First-principles data

r2SCAN+rVV10 run on initially unpassivated, dimerized silicon (100) in the buckled p(2×2) structure, after adsorbing 13.5 bromine atoms per nm², removal of one surface atom as SiBr2(g), simulation cell with a 1.18 nm² cross-section parallel to the surface (remark: not checked against measurements; a rebuilt layer, which a real surface needn't reach; an upper bound) finished: E_removal (easiest site found, any ligands from the surface) = 1.76 eV